Simulation summary

crystal & space group & case & theory & remark & formation energy [eV] \\
\hline
monoclinic ordered MoS₁.₅Te₀.₅ & P2/m & neutral S vacancy (V_S) (site 3 of 3), pure-element reservoirs, 24-atom supercell & SCAN+rVV10 & doubtful: it includes the strain energy of another functional's geometry & 3.3 \\
tetragonal Y₅InGa₂ & I4/mcm & neutral Y vacancy (V_Y) (4-fold site), pure-element reservoirs, 32-atom supercell & MACE-MPA-0 (machine-learned potential) & - & 1.7 \\
tetragonal Nb₁₄VPt & P4/mmm & neutral Nb vacancy (Vac_Nb) (site 4 of 5), pure-element reservoirs, 32-atom supercell & r²SCAN & - & 3.2 \\
PtGeTe & Pca21 & neutral Te vacancy, 24-atom cell, from the pure elements & HSE & doubtful: it includes the strain energy of another functional's geometry & 2.3 \\
monoclinic PtCuTe₄ & P2/m & neutral Te vacancy (V_Te) (next to 1 Cu and 2 Pt), pure-element reservoirs, 48-atom supercell & HSE & doubtful: it includes the strain energy of another functional's geometry & 0.9 \\
monoclinic ZrTi₂MoN₂ & P2/m & neutral Ti on the Mo site (Ti_Mo), pure-element reservoirs, 24-atom supercell & DFT-LDA & doubtful: it includes the strain energy of another functional's geometry & -1.3 \\
tetragonal Cs₂CuMnCl₆ & I4/mmm & neutral Cl vacancy (V_Cl) (next to 1 Mn), pure-element reservoirs, 30-atom supercell & SevenNet-0 (machine-learned potential) & - & 1.0 \\
tetragonal Pd₉Sn₂Bi & P4/mmm & neutral Sn vacancy (V_Sn), pure-element reservoirs, 24-atom supercell & PET-OMAD-S (machine-learned potential) & - & 3.4 \\